{"compound": "Au2 Ga2 Zn1", "space_group": "P-3m1", "method": "optB88-vdW", "remark": "doubtful: it includes the strain energy of another functional's geometry", "formation energy from the elements [eV per atom]": -0.15}
{"compound": "In1 Mo1 Ni6", "space_group": "P4/mmm", "method": "BEEF-vdW", "formation energy from the elements [eV per atom]": -0.07}
{"compound": "CaPtGeSi2", "space_group": "I4mm", "method": "MS2", "formation energy from the elements [eV per atom]": -0.52}
{"compound": "Al1 Cu1 Mg4", "space_group": "I422", "method": "r²SCAN", "formation energy from the elements [eV per atom]": -0.04}
{"compound": "Cs2RbPF6", "space_group": "Fm-3m", "method": "r²SCAN", "formation energy from the elements [eV per atom]": -2.59}
{"compound": "Al1 In1 La2", "space_group": "P4/mmm", "method": "PBEsol+D3(BJ)", "remark": "doubtful: it includes the strain energy of another functional's geometry", "formation energy from the elements [eV per atom]": -0.38}
{"compound": "B1 Te1", "space_group": "R-3m", "method": "RPA@r2SCAN", "formation energy from the elements [eV per atom]": 0.07}
{"compound": "Au2InZn3", "space_group": "P-4m2", "method": "SOGGA", "formation energy from the elements [eV per atom]": -0.09}
{"compound": "Ga2 S3 Se2", "space_group": "C2/m", "method": "rVV10", "formation energy from the elements [eV per atom]": -0.43}
{"compound": "RaGa2Br6", "space_group": "R3", "method": "PET-MAD-S 1.6+D3(BJ) (machine-learned potential)", "formation energy from the elements [eV per atom]": -1.53}
{"compound": "Heusler NbRu2Ga", "method": "r²SCAN", "formation energy from the elements [eV per atom]": -0.59}
{"compound": "Li1 Pb1 Rh1 Zr1", "space_group": "F-43m", "method": "PET-MAD-S 1.6 (machine-learned potential)", "formation energy from the elements [eV per atom]": -0.54}
{"compound": "Ga1 Mg2 Rh4 Si1", "space_group": "P4/mmm", "method": "optB88-vdW", "formation energy from the elements [eV per atom]": -0.64}
{"compound": "Cu4 Mo1", "space_group": "I4/mmm", "method": "r²SCAN", "formation energy from the elements [eV per atom]": 0.10}
{"compound": "Ba2 Ge1 O6 Si1", "space_group": "P21", "method": "r²SCAN", "formation energy from the elements [eV per atom]": -2.85}
{"compound": "Ge1 O1 Sc2", "space_group": "P63/mmc", "method": "r²SCAN", "formation energy from the elements [eV per atom]": -1.90}
{"compound": "HfMoPt4", "space_group": "Pmmm", "method": "r2SCAN-L", "formation energy from the elements [eV per atom]": -0.66}
{"compound": "Bi1 F6 Hg1 Li1", "space_group": "P3", "method": "PBEsol", "formation energy from the elements [eV per atom]": -2.20}
{"compound": "As2 Bi1 Sc3", "space_group": "P-3m1", "method": "rMS-RPBEl", "remark": "doubtful: it includes the strain energy of another functional's geometry", "formation energy from the elements [eV per atom]": -1.16}
{"compound": "MgCdTeS", "space_group": "Cm", "method": "r²SCAN", "formation energy from the elements [eV per atom]": -1.02}
{"compound": "Al1 Ni1 P1", "space_group": "I4/mmm", "method": "LDA", "formation energy from the elements [eV per atom]": -0.48}
{"compound": "C1 N2 O2 Y2", "space_group": "P-3m1", "method": "PBEsol", "formation energy from the elements [eV per atom]": -2.29}
{"compound": "Ge4 Ti1 V4 Zr3", "space_group": "I4mm", "method": "LDA", "remark": "doubtful: it includes the strain energy of another functional's geometry", "formation energy from the elements [eV per atom]": -0.68}
{"compound": "LaCu2Ga3", "space_group": "P6/mmm", "method": "TM", "formation energy from the elements [eV per atom]": -0.50}
{"compound": "Hf2 N1", "space_group": "I41/amd", "method": "TM", "formation energy from the elements [eV per atom]": -1.32}
{"compound": "AlPOSe3", "space_group": "P1", "method": "MACE-MPA-0 (machine-learned potential)", "formation energy from the elements [eV per atom]": -0.89}
{"compound": "Au4 Mg2 Ni1", "space_group": "I4/mmm", "method": "TM", "formation energy from the elements [eV per atom]": -0.23}
{"compound": "Mg2HgSSe2", "space_group": "P3m1", "method": "N12", "formation energy from the elements [eV per atom]": -0.77}
{"compound": "C2 Cr1 N4 Nb4 V1", "space_group": "Cm", "method": "AM05", "formation energy from the elements [eV per atom]": -0.93}
{"compound": "PdGe2", "space_group": "Pnnm", "method": "LDA", "formation energy from the elements [eV per atom]": -0.30}
{"compound": "Hf1 In1 Pd2", "space_group": "P4/mmm", "method": "MACE-MPA-0 (machine-learned potential)", "formation energy from the elements [eV per atom]": -0.66}
{"compound": "Cd4 Hg1 S5", "space_group": "I-4m2", "method": "r²SCAN", "formation energy from the elements [eV per atom]": -0.70}